Simulation summary

## Rb₂AsOF₅ in I4mm, (100) surface plane, 5.9 Å film
N12 results
IP: 6.08 eV

## CoNi₃Cu₁₀ in C2
EAM (force field) results
compression modulus: 130 GPa

## monoclinic aluminum niobate, Zr_{Al}, 1 in 6
r2SCAN+rVV10 results
total spin moment per cell: 1 Bohr magnetons
maximum site-projected spin moment: 0.318 Bohr magnetons

## Y₃NbO₇ in C222₁, neutral V_{Nb}, 44-atom cell
PBEsol results
total spin moment per cell: 5 Bohr magnetons
maximum site-projected spin moment: 0.821 Bohr magnetons